trigonal Al4P2AsSb in P3m1, #156
functional: BEEF-vdW
orientationally averaged effective hole mass (harmonic average): 0.292 m0

cubic Cs2IrF6 in Fm-3m, #225, neutral interstitial F (F_i), 36-atom supercell, elemental reference states
functional: r²SCAN
remark: doubtful: the reference from which the result counts may be unsound
defect formation energy: -0.46 eV

3R-CuInO2, substitutional Nb on the In site (Nb_In), doped with 14.3% niobium
functional: r²SCAN
remark: doubtful: two programs disagree under PBEsol
⟨d_NN⟩ (dopant site, 6-fold coordination): 2.082 Å

Pd4Au5, (001)-oriented film, approximately 12 Å thick, {100} in cubic notation, with zinc replacing the outermost gold
functional: r²SCAN
work function φ: 4.77 eV

antiperovskite Rb3AuO in Pm-3m, #221, substitutional N on the O site (N_O), on 1 of 7 sublattice sites
functional: optB88-vdW
remark: doubtful: the moment doesn't fit the electron count, so bands are partly filled on this k-mesh
calculated electronic gap between occupied and empty levels: 0.000 eV

Cr2Ga2SeS5 in Cm
functional: HSE06
calculated E_g: 1.81 eV

NbW2Mo in F-43m
functional: WC
remark: doubtful: it includes the strain energy of another functional's geometry
ΔH_f: -0.09 eV/atom

rhombohedral BaCuZn2 in R-3m, #166, neutral interstitial Cu (Cu_i), 32-atom supercell, elemental reference states
functional: HSE06
remark: doubtful: it includes the strain energy of another functional's geometry
defect formation energy: 0.38 eV

CaO2 in Pna21, (100) surface, 3.5 Å film
functional: PBEsol
calculated E_g (direct): 3.325 eV

SrAl4O7 in C2/c, Ta substituting for Al (site 2 of 2), 1 in 8
functional: PBEsol
substitutional energy: 3.99 eV

hexagonal Ni2Mo3O8 in P6_3mc, #186, neutral Mo-site vacancy (V_Mo), 26-atom supercell, elemental reference states
functional: r2SCAN+rVV10
defect formation energy: 4.77 eV

wolframite InNbO4, substitutional Ga on the Nb site (Ga_Nb), on 1 of 4 sublattice sites
functional: HSE06
substitutional energy: 8.11 eV